Simulation summary

Compound; System; Method; Remark; Result
second intermediate in the aqueous cleavage of the Si-O bond of Si(OH)3-OSiH3 (a cluster model of SiO2) by two HF; "3 further explicit waters, etchant at 1 mol/L, its parts already together, associative path; at this point: adduct"; ωB97M-V/SMD//B3LYP-D4; -; "Si-O Wiberg bond order (bond to the leaving group) 0.41; intrinsic atomic orbital charge on the central Si 1.93 e; intrinsic atomic orbital charge on the leaving O -0.86 e; Si-F Wiberg bond order (new bond) 0.52"
second transition state in the aqueous cleavage of the Si-O bond of Si(OH)3-OSiH3 (a cluster model of SiO2) by OH⁻ with N(CH3)4⁺; "3 further explicit waters, etchant at 1 mol/L, its parts already together, associative path; at this point: Si-O breaks"; ωB97M-V/SMD//B3LYP-D4; -; "Si-O Wiberg bond order (bond to the leaving group) 0.24; intrinsic atomic orbital charge on the central Si 1.88 e; intrinsic atomic orbital charge on the leaving O -1.06 e"
the second transition state in the aqueous cleavage of the Si-O bond of SiF3-OSi(NH2)3 (a cluster model of silicon oxynitride) by HF; "3 further explicit waters, etchant at 1 mol/L, associative path; at this point: 2 H transfers"; ωB97M-V/SMD//B3LYP-D4; -; "Si-O Wiberg bond order (bond to the leaving group) 0.67; intrinsic atomic orbital charge on the central Si 2.03 e; intrinsic atomic orbital charge on the leaving O -1.02 e"
the second intermediate in the aqueous cleavage of the Si-O bond of SiF3-OB(OH)3⁻ (a cluster model of borosilicate glass) by HF2⁻; "3 further explicit waters, etchant at 1 mol/L, associative path; at this point: adduct"; ωB97M-V/SMD//B3LYP-D4; continuum solvation is poor at so high a charge; "Si-O Wiberg bond order (bond to the leaving group) 0.45; intrinsic atomic orbital charge on the central Si 1.98 e; intrinsic atomic orbital charge on the leaving O -0.74 e"
TS2 for cleavage of the Si–O bond of the SiO2 model cluster Si(OSiH3)F2-OSiH3 by HF in water; "1 further explicit water, etchant at 1 mol/L, associative path; at this point: H transfer"; ωB97M-V/SMD//B3LYP-D4; -; "Si-O Wiberg bond order (bond to the leaving group) 0.47; intrinsic atomic orbital charge on the central Si 2.03 e; intrinsic atomic orbital charge on the leaving O -0.84 e"
intermediate in the aqueous cleavage of the Si-O bond of SiH2(SiH3)-OH (a cluster model of silicon) by HF with H3O⁺; "3 further explicit waters, etchant at 1 mol/L, its parts already together, associative path; at this point: adduct"; ωB97M-V/SMD//B3LYP-D4; -; "Si-O Wiberg bond order (bond to the leaving group) 0.21; intrinsic atomic orbital charge on the central Si 0.88 e; intrinsic atomic orbital charge on the leaving O -0.74 e; Si-F Wiberg bond order (new bond) 0.49"
the intermediate in the aqueous cleavage of the Si-O bond of Si(CH3)(OH)2-OSiH3 (a cluster model of a low-k organosilicate) by water (helped by ethylenediamine); "3 further explicit waters, etchant at 1 mol/L, associative path; at this point: adduct"; ωB97M-V/SMD//B3LYP-D4; -; "Si-O Wiberg bond order (bond to the leaving group) 0.52; intrinsic atomic orbital charge on the central Si 1.75 e; intrinsic atomic orbital charge on the leaving O -1.05 e"
the first transition state in the aqueous cleavage of the Si-O bond of Si(NH2)2(OH)-OSiH3 (a cluster model of silicon oxynitride) by HF2⁻; "3 further explicit waters, etchant at 1 mol/L, associative path; at this point: Si-F forms"; ωB97M-V/SMD//B3LYP-D4; -; "Si-O Wiberg bond order (bond to the leaving group) 0.72; intrinsic atomic orbital charge on the central Si 1.87 e; intrinsic atomic orbital charge on the leaving O -1.02 e; Si-F Wiberg bond order (forming bond) 0.12"
first transition state in the aqueous cleavage of the Si-O bond of Si(OPO(OH)2)(OSiH3)2-OSiH3 (a cluster model of SiO2) by HF2⁻; "3 further explicit waters, etchant at 1 mol/L, associative path; at this point: Si-F forms and H transfer"; ωB97M-V/SMD//B3LYP-D4; -; "Si-O Wiberg bond order (bond to the leaving group) 0.74; intrinsic atomic orbital charge on the central Si 1.90 e; intrinsic atomic orbital charge on the leaving O -1.01 e; Si-F Wiberg bond order (forming bond) 0.18"
first transition state in the aqueous cleavage of the Si-O bond of Si(CH3)(OH)2-OSi(OH)3 (a cluster model of a low-k organosilicate) by HF with H3O⁺; "3 further explicit waters, etchant at 1 mol/L, its parts already together, associative path; at this point: Si-F forms and 2 H transfers"; ωB97M-V/SMD//B3LYP-D4; -; "Si-O Wiberg bond order (bond to the leaving group) 0.70; intrinsic atomic orbital charge on the central Si 1.83 e; intrinsic atomic orbital charge on the leaving O -1.01 e; Si-F Wiberg bond order (forming bond) 0.21"
intermediate in the aqueous cleavage of the Si-O bond of SiH(OH)2-OSiH3 (a cluster model of hydrogen silsesquioxane) by acid hydrolysis with H3O⁺; "3 further explicit waters, etchant at 1 mol/L, associative path; at this point: adduct"; ωB97M-V/SMD//B3LYP-D4; -; "Si-O Wiberg bond order (bond to the leaving group) 0.39; intrinsic atomic orbital charge on the central Si 1.64 e; intrinsic atomic orbital charge on the leaving O -0.84 e"
the first transition state in the aqueous cleavage of the Si-O bond of SiF3-OB(OH)2 (a cluster model of borosilicate glass) by water (helped by H3PO4); "3 further explicit waters, etchant at 1 mol/L, associative path; at this point: Si-O forms"; ωB97M-V/SMD//B3LYP-D4; -; "Si-O Wiberg bond order (bond to the leaving group) 0.72; intrinsic atomic orbital charge on the central Si 2.08 e; intrinsic atomic orbital charge on the leaving O -0.88 e; Si-O Wiberg bond order (forming bond) 0.25"
second transition state in the aqueous cleavage of the Si-O bond of Si(OSiH3)2(OH)-OSiH3 (a cluster model of SiO2) by two HF; "3 further explicit waters, etchant at 1 mol/L, its parts already together, associative path; at this point: H transfer"; ωB97M-V/SMD//B3LYP-D4; -; "Si-O Wiberg bond order (bond to the leaving group) 0.43; intrinsic atomic orbital charge on the central Si 1.91 e; intrinsic atomic orbital charge on the leaving O -0.90 e"
the second transition state in the aqueous cleavage of the Si-O bond of Si(C(CH3)3)(OH)2-OSiH3 (a cluster model of a low-k film or a silane's monolayer) by OH⁻; "3 further explicit waters, etchant at 1 mol/L, associative path; at this point: Si-O breaks"; ωB97M-V/SMD//B3LYP-D4; -; "Si-O Wiberg bond order (bond to the leaving group) 0.27; intrinsic atomic orbital charge on the central Si 1.74 e; intrinsic atomic orbital charge on the leaving O -1.04 e"
first transition state in the aqueous cleavage of the Si-O bond of SiF3-OAs(OH)2 (a cluster model of arsenic-doped oxide) by HF with H3O⁺; "3 further explicit waters, etchant at 1 mol/L, its parts already together, associative path; at this point: Si-F forms and H transfer"; ωB97M-V/SMD//B3LYP-D4; -; "Si-O Wiberg bond order (bond to the leaving group) 0.80; intrinsic atomic orbital charge on the central Si 2.07 e; intrinsic atomic orbital charge on the leaving O -0.96 e; Si-F Wiberg bond order (forming bond) 0.15"
the intermediate in the aqueous cleavage of the Si-O bond of Si(OSiH3)2(SiH3)-OSiH3 (a cluster model of silicon's native oxide) by HF; "3 further explicit waters, etchant at 1 mol/L, associative path; at this point: adduct"; ωB97M-V/SMD//B3LYP-D4; -; "Si-O Wiberg bond order (bond to the leaving group) 0.46; intrinsic atomic orbital charge on the central Si 1.53 e; intrinsic atomic orbital charge on the leaving O -0.97 e; Si-F Wiberg bond order (new bond) 0.45"
first intermediate in the aqueous cleavage of the Si-O bond of Si(OH)F2-OSiH3 (a cluster model of SiO2) by NH2OH (by its O); "3 further explicit waters, etchant at 1 mol/L, associative path; at this point: adduct"; ωB97M-V/SMD//B3LYP-D4; -; "Si-O Wiberg bond order (bond to the leaving group) 0.68; intrinsic atomic orbital charge on the central Si 1.97 e; intrinsic atomic orbital charge on the leaving O -1.03 e"
the fourth transition state in the aqueous cleavage of the Si-O bond of Si(NH2)(OH)2-OSiH3 (a cluster model of silicon oxynitride) by water (helped by H3PO4); "3 further explicit waters, etchant at 1 mol/L, associative path; at this point: Si-O breaks"; ωB97M-V/SMD//B3LYP-D4; -; "Si-O Wiberg bond order (bond to the leaving group) 0.20; intrinsic atomic orbital charge on the central Si 1.90 e; intrinsic atomic orbital charge on the leaving O -0.88 e"
first transition state encountered when liquid water cleaves the Si-O bond of Si(OH)3-OSiH3 (a cluster representing SiO2); "no further explicit waters, etchant at 1 mol/L, associative path; at this point: Si-O forms"; ωB97M-V/SMD//B3LYP-D4; -; "Si-O Wiberg bond order (bond to the leaving group) 0.61; intrinsic atomic orbital charge on the central Si 1.90 e; intrinsic atomic orbital charge on the leaving O -1.04 e; Si-O Wiberg bond order (forming bond) 0.37"
third transition state in the aqueous cleavage of the Si-O bond of SiF3-OSiH3 (a cluster model of SiO2) by HF with acetic acid; "3 further explicit waters, etchant at 1 mol/L, its parts already together, associative path; at this point: Si-O breaks"; ωB97M-V/SMD//B3LYP-D4; -; "Si-O Wiberg bond order (bond to the leaving group) 0.04; intrinsic atomic orbital charge on the central Si 2.07 e; intrinsic atomic orbital charge on the leaving O -0.92 e"
third transition state in the aqueous cleavage of the Si-O bond of SiH(OH)2-OSiH3 (a cluster model of hydrogen silsesquioxane) by HF; "3 further explicit waters, etchant at 1 mol/L, associative path; at this point: Si-O breaks"; ωB97M-V/SMD//B3LYP-D4; -; "Si-O Wiberg bond order (bond to the leaving group) 0.20; intrinsic atomic orbital charge on the central Si 1.71 e; intrinsic atomic orbital charge on the leaving O -0.88 e"
second intermediate in the aqueous cleavage of the Si-O bond of Si(NH2)3-OSiH3 (a cluster model of silicon oxynitride) by HF2⁻; "3 further explicit waters, etchant at 1 mol/L, associative path; at this point: adduct"; ωB97M-V/SMD//B3LYP-D4; -; "Si-O Wiberg bond order (bond to the leaving group) 0.52; intrinsic atomic orbital charge on the central Si 1.79 e; intrinsic atomic orbital charge on the leaving O -1.05 e; Si-F Wiberg bond order (new bond) 0.44"
first transition state in the aqueous cleavage of the Si-O bond of Si(OH)2-O in the ring Si(OH)2O(Si(OH)2O)3 (a cluster model of SiO2) by H3PO4; "3 further explicit waters, etchant at 1 mol/L, associative path; at this point: Si-O forms"; ωB97M-V/SMD//B3LYP-D4; -; "Si-O Wiberg bond order (bond to the leaving group) 0.66; intrinsic atomic orbital charge on the central Si 1.89 e; intrinsic atomic orbital charge on the leaving O -1.01 e; Si-O Wiberg bond order (forming bond) 0.26"
third intermediate in the aqueous cleavage of the Si-O bond of SiF3-OSi(CH3)3 (a cluster model of a silylated oxide or low-k film) by water (helped by H3PO4); "3 further explicit waters, etchant at 1 mol/L, associative path; at this point: adduct"; ωB97M-V/SMD//B3LYP-D4; -; "Si-O Wiberg bond order (bond to the leaving group) 0.42; intrinsic atomic orbital charge on the central Si 2.03 e; intrinsic atomic orbital charge on the leaving O -0.82 e"
first transition state in the aqueous cleavage of the Si-O bond of SiF3-OSi(CH3)3 (a cluster model of a silylated oxide or low-k film) by water; "3 further explicit waters, in pure water, associative path; at this point: 2 Si-O bonds form"; ωB97M-V/SMD//B3LYP-D4; -; "Si-O Wiberg bond order (bond to the leaving group) 0.69; intrinsic atomic orbital charge on the central Si 2.03 e; intrinsic atomic orbital charge on the leaving O -0.99 e"
the second transition state in the aqueous cleavage of the Si-O bond of Si(OH)3-OSiH3 (a cluster model of SiO2) by HF2⁻ with NH4⁺; "3 further explicit waters, etchant at 1 mol/L, its parts already together, associative path; at this point: H transfer"; ωB97M-V/SMD//B3LYP-D4; -; "Si-O Wiberg bond order (bond to the leaving group) 0.42; intrinsic atomic orbital charge on the central Si 1.91 e; intrinsic atomic orbital charge on the leaving O -0.93 e"
first transition state in the aqueous cleavage of the Si-O bond of Si(OSiH3)2(OH)-OSiH3 (a cluster model of SiO2) by HF with HCl; "3 further explicit waters, etchant at 1 mol/L, its parts already together, associative path; at this point: Si-F forms and 3 H transfers"; ωB97M-V/SMD//B3LYP-D4; -; "Si-O Wiberg bond order (bond to the leaving group) 0.73; intrinsic atomic orbital charge on the central Si 1.91 e; intrinsic atomic orbital charge on the leaving O -1.01 e; Si-F Wiberg bond order (forming bond) 0.21"
fourth transition state in the aqueous cleavage of the Si-O bond of Si(OH)2F-OSi(OH)3 (a cluster model of SiO2) by water (helped by NH4⁺); "3 further explicit waters, etchant at 1 mol/L, associative path; at this point: Si-O breaks"; ωB97M-V/SMD//B3LYP-D4; -; "Si-O Wiberg bond order (bond to the leaving group) 0.20; intrinsic atomic orbital charge on the central Si 1.97 e; intrinsic atomic orbital charge on the leaving O -0.88 e"
intermediate in the aqueous cleavage of the Si-O bond of Si(OSiH3)3-OH (a cluster model of SiO2) by acid hydrolysis with H3O⁺; "3 further explicit waters, etchant at 1 mol/L, associative path; at this point: adduct"; ωB97M-V/SMD//B3LYP-D4; -; "Si-O Wiberg bond order (bond to the leaving group) 0.46; intrinsic atomic orbital charge on the central Si 1.90 e; intrinsic atomic orbital charge on the leaving O -0.71 e"
second intermediate in the aqueous cleavage of the Si-O bond of SiH3-OSiH3 (a cluster model of hydrogen silsesquioxane) by HF with H3O⁺; "3 further explicit waters, etchant at 1 mol/L, its parts already together, associative path; at this point: adduct"; ωB97M-V/SMD//B3LYP-D4; -; "Si-O Wiberg bond order (bond to the leaving group) 0.20; intrinsic atomic orbital charge on the central Si 1.04 e; intrinsic atomic orbital charge on the leaving O -0.87 e; Si-F Wiberg bond order (new bond) 0.51"
TS2 for Si–O bond cleavage in Si(OSiH3)3-OSiH3 (SiO2 cluster model) by aqueous OH⁻; "3 further explicit waters, etchant at 1 mol/L, associative path; at this point: Si-O breaks"; ωB97M-V/SMD//B3LYP-D4; -; "Si-O Wiberg bond order (bond to the leaving group) 0.17; intrinsic atomic orbital charge on the central Si 1.89 e; intrinsic atomic orbital charge on the leaving O -1.04 e"
TS2 for Si–O bond cleavage in Si(OH)2F-OSi(OH)3 (SiO2 cluster model) by aqueous OH⁻; "2 further explicit waters, etchant at 1 mol/L, associative path; at this point: Si-O breaks"; ωB97M-V/SMD//B3LYP-D4; -; "Si-O Wiberg bond order (bond to the leaving group) 0.21; intrinsic atomic orbital charge on the central Si 1.94 e; intrinsic atomic orbital charge on the leaving O -1.07 e"